Calculated properties

HSE06 on r²SCAN geometries run on amorphous Ga-Zn oxide (Ga:Zn = 5:1), Ga atom (bonded to 4 O; 3.61 Å from the defect) at an O vacancy (charge +2; the missing O was bonded to 4 Ga; nearest metals Ga at 2.0 Å, Ga at 2.1 Å, Ga at 2.3 Å, Ga at 2.4 Å and Ga at 3.6 Å) (remark: such values missed their lab check; a learned potential made the glass; the sign means little, as η is near 1) finished: quadrupole coupling C_Q of ⁷¹Ga = -19.6 MHz
LDA on r²SCAN+rVV10 geometries run on isolated slab of 10 cation layers cut parallel to the (010) plane of β-Ga2O3 (space group C2/m), indexed on a 12.2 × 3.0 × 5.8 Å cell, with 3 NH3 taken up on each face per 69 Å² cell (remark: not checked against measurements) finished: surface energy (mean of both faces, relative to the crystal and free NH3 at 0 K) = 0.23 J/m², energy relative to the bulk β (C2/m) phase and free NH3 at 0 K = 49.0 meV per cation, energy change from the bare film (per NH3 taken up, negative if favorable) = -2.001 eV